First-principles data

Compound	Symmetry	Theory	Result
trigonal LaLi3Sb2	P-3m1, no. 164	r2SCAN + spin-orbit coupling	SO split-off energy 0.59 eV; VB spin splitting 0.00 meV; spin-splitting parameter α of the valence band 0.00 eV Å; SOC-induced conduction-band spin splitting 0.00 meV; linear spin-splitting coefficient of the conduction band 0.00 eV Å
Ba3LaYS6	R-3c	r2SCAN + spin-orbit coupling	SO split-off energy 0.12 eV; VB spin splitting 0.00 meV; spin-splitting parameter α of the valence band 0.00 eV Å; SOC-induced conduction-band spin splitting 0.00 meV; linear spin-splitting coefficient of the conduction band 0.00 eV Å
chalcopyrite AlGaAs2	-	r2SCAN + spin-orbit coupling	SO split-off energy 0.31 eV; VB spin splitting 0.00 meV; SOC-induced conduction-band spin splitting 0.00 meV
tetragonal HgLi2GeSe4	I-42m, no. 121	r2SCAN + spin-orbit coupling	SO split-off energy 0.36 eV; VB spin splitting 5 meV; spin-splitting parameter α of the valence band 0.24 eV Å; SOC-induced conduction-band spin splitting 0.00 meV
LiBe2AlS4	I-42m	r2SCAN + spin-orbit coupling	SO split-off energy 0.086 eV; VB spin splitting 0.00 meV; SOC-induced conduction-band spin splitting 0.00 meV
tetragonal GaZn2NaSe4	I-42m, no. 121	r2SCAN + spin-orbit coupling	SO split-off energy 0.37 eV; VB spin splitting 0.00 meV; spin-splitting parameter α of the valence band 0.15 eV Å; SOC-induced conduction-band spin splitting 0.00 meV
Ba3YScS6	R-3c	r2SCAN + spin-orbit coupling	SO split-off energy 0.12 eV; VB spin splitting 0.00 meV; spin-splitting parameter α of the valence band 0.00 eV Å; SOC-induced conduction-band spin splitting 0.00 meV; linear spin-splitting coefficient of the conduction band 0.00 eV Å
cubic Sr3GeO5	P-43m, no. 215	r2SCAN + spin-orbit coupling	SO split-off energy 0.008 eV; VB spin splitting 0.00 meV; SOC-induced conduction-band spin splitting 0.00 meV
tetragonal GaInHgTe4	I-4, no. 82	r2SCAN + spin-orbit coupling	SO split-off energy 0.81 eV; VB spin splitting 0.00 meV; spin-splitting parameter α of the valence band 0.11 eV Å; SOC-induced conduction-band spin splitting 0.00 meV; linear spin-splitting coefficient of the conduction band 0.24 eV Å
cubic ZrAu3LiTe4	P-43m, no. 215	r2SCAN + spin-orbit coupling	SO split-off energy 0.056 eV; VB spin splitting 43 meV; SOC-induced conduction-band spin splitting 0.00 meV
monoclinic HgCu2I2Cl2	P2, no. 3	r2SCAN + spin-orbit coupling	SO split-off energy 0.12 eV; VB spin splitting 56 meV; spin-splitting parameter α of the valence band 0.51 eV Å; SOC-induced conduction-band spin splitting 12 meV; linear spin-splitting coefficient of the conduction band 0.41 eV Å
cubic ScMgCu3Se4	P-43m, no. 215	r2SCAN + spin-orbit coupling	SO split-off energy 0.047 eV; VB spin splitting 5 meV; SOC-induced conduction-band spin splitting 0.00 meV
trigonal Ac2AsH2Cl	P-3m1, no. 164	r2SCAN + spin-orbit coupling	SO split-off energy 0.22 eV; VB spin splitting 0.00 meV; spin-splitting parameter α of the valence band 0.00 eV Å; SOC-induced conduction-band spin splitting 0.00 meV; linear spin-splitting coefficient of the conduction band 0.00 eV Å
hexagonal BaF2	P-62m, no. 189	r2SCAN + spin-orbit coupling	SO split-off energy 0.15 eV; VB spin splitting 0.00 meV; SOC-induced conduction-band spin splitting 0.00 meV
cubic Li8NaNSe3	Pm-3m, no. 221	r2SCAN + spin-orbit coupling	SO split-off energy 0.15 eV; VB spin splitting 0.00 meV; spin-splitting parameter α of the valence band 0.00 eV Å; SOC-induced conduction-band spin splitting 0.00 meV; linear spin-splitting coefficient of the conduction band 0.00 eV Å
monoclinic YLaNa2Te4	P2/m, no. 10	r2SCAN + spin-orbit coupling	SO split-off energy 0.84 eV; VB spin splitting 0.00 meV; spin-splitting parameter α of the valence band 0.00 eV Å; SOC-induced conduction-band spin splitting 0.00 meV; linear spin-splitting coefficient of the conduction band 0.00 eV Å